DFT results

Task: estimate the PBEsol result for MoCuAl4 (space group I4/mmm) (on the lattice of TiCuAl4).
Answer: intrinsic resistivity at 300 K 12 uOhm cm

Q: What does r²SCAN give for SrIr3Ga2 (space group P6/mmm)?
A: The average volume per atom is 18 Å³/atom.

Task: estimate the r²SCAN result for TiMoGeC3 (space group P3m1) (on the lattice of TiMoSiC3).
Answer: density of states N(E) averaged over approximately E_F ± 0.4 eV 0.162 states/eV per atom

Q: What does vdW-DF-cx give for barium zinc oxide (BaZnO2) (space group P3121, #152)?
A: The heat of formation is -2.4 eV atom⁻¹.

Task: estimate the HSE06 result for Al2In2P3As (space group R3m, #160) (+3% biaxial strain parallel to (0001)) (remark: without LO-TO splitting).
Answer: maximum zone-center phonon frequency (no LO-TO splitting) 437 1/cm

Q: What does PET-OMAD-S+D3(BJ) (machine-learned potential) give for Zn2Cd4SeS3Te2 (space group C2, #5)?
A: The heat of formation is -0.5 eV atom⁻¹.

Q: What does r²SCAN give for SnPb4S3Se2 (space group Imm2, #44) (-3% biaxial strain parallel to (100), zero out-of-plane strain) (remark: without LO-TO splitting)?
A: The maximum zone-center phonon frequency (no LO-TO splitting) is 232 1/cm.

Q: What does CHGNet 0.3.0 (machine-learned potential) give for Pt3W (space group Pm-3m, #221)?
A: The wavenumber of the lowest-lying optical phonon at the Brillouin zone centre (negative if imaginary) is 52.40 1/cm.

Q: What does r²SCAN give for NbTiCAs (space group P63mc, #186)?
A: The lattice parameter a is 3.277 Å, the c-axis length is 11.85 Å, the D_calc is 6.863 g/cc and the mean distance to the closest neighbouring atom is 2.303 Å.

Q: What does r²SCAN give for ordered AlAs0.5Sb0.5 (space group P-4m2, #115) (-1.2% biaxial strain parallel to (001))?
A: The lattice parameter a is 4.142 Å, the c-axis length is 6.002 Å, the D_calc is 4.042 g/cc, the mean distance to the closest neighbouring atom is 2.525 Å, the shortest Sb nearest-neighbour distance is 2.627 Å and the d_max from Sb to its first coordination shell is 2.627 Å.

Q: What does HSE06 give for Mo3Cr (space group Immm)?
A: The average volume per atom is 14 Å³/atom.

Task: estimate the vdW-DF2 result for Mn2EuSb2 (space group P3m1, #156).
Answer: magnetic moment per atom 1.4 μB per atom